First-principles data

At the MACE-MPA-0 (machine-learned potential) level, orthorhombic ordered Ge0.5Sn0.25Si0.25O2 in #47 (-2% uniaxial strain along [001]) shows a volume of 10 Å³ per atom. According to r²SCAN, HfSb2 in Pnma has a density of states within about 0.4 eV of the Fermi level of 0.210 states/eV per atom. According to AM05, CoPd2PtGe8 in C2 (remark: doubtful: it includes the strain energy of another functional's geometry) has a formation energy of -0.3 eV per atom. At the TM level, Y4CuSeS2 in P2/m shows a volume of 22 Å³ per atom.